Simulation summary

| compound | system | method | remark | result |
|---|---|---|---|---|
| freestanding (100)-oriented antipolar Pbca HfO2 thin film with a thickness of 6 cation layers | indices based on a 10.0 × 5.2 × 5.0 Å unit cell, -3% in-plane biaxial strain, no adsorbates | r2SCAN+rVV10 | not checked against measurements; it may have no barrier to the lower form; only metastable | d_1,2 (cation layers numbered from the surface, mean of both surfaces) 2.637 Å; d_2,3 (cation layers numbered from the surface, mean of both surfaces) 2.732 Å; d_3,4 (cation layers numbered from the surface, mean of both surfaces) 2.384 Å |
| free-standing (101) slab of tetragonal (P42/nmc) Hf0.5Zr0.5O2 with 5 cation layers | indexed with a = 3.6 Å, b = 3.6 Å, c = 5.2 Å, Hf and Zr on alternating planes, each surface with 4 NH in place of O per 45 Å² | r2SCAN+rVV10 | not checked against measurements; sensitive to the arrangement of H | out-of-plane distance between metal-ion layers 1 and 2, numbered from the termination with the higher vacuum level 2.910 Å; out-of-plane distance between metal-ion layers 2 and 3, numbered from the termination with the higher vacuum level 2.943 Å; out-of-plane distance between metal-ion layers 3 and 4, numbered from the termination with the higher vacuum level 2.979 Å; out-of-plane distance between metal-ion layers 4 and 5, numbered from the termination with the higher vacuum level 2.882 Å |
| polar o-phase (Pca21) ZrO2 (001) film with 6 layers of metal ions and vacuum on both sides | polar axis [001], clean surfaces, cell relaxed in plane, unrelaxed areas, surfaces named by the polarization before relaxation | r2SCAN+rVV10 | not checked against measurements; the film left that phase as it relaxed, and what it became depends on the search | distance between cation planes 1 and 2, counting from the positively polarised side 2.447 Å; distance between cation planes 2 and 3, counting from the positively polarised side 2.867 Å; distance between cation planes 3 and 4, counting from the positively polarised side 2.434 Å; distance between cation planes 4 and 5, counting from the positively polarised side 2.867 Å; distance between cation planes 5 and 6, counting from the positively polarised side 2.447 Å |